First-principles data

| formula | space group | system | method | remark | net magnetic moment μ [μB per atom] |
|---|---|---|---|---|---|
| UWB4 | Cmmm | ε_biax = +1% in the (001) plane | BLYP | doubtful | 0.2 |
| Tl2MnSnTe4 | I-42m | - | PBEsol+SOC | - | 0.0 |
| MnFe3Ni8 | Fmmm | strained +1.5% in shear between [001] and [010] | GGA-PBEsol | - | 1.3 |
| VNi | Pm-3m | - | rev-vdW-DF2+SOC | - | 0.6 |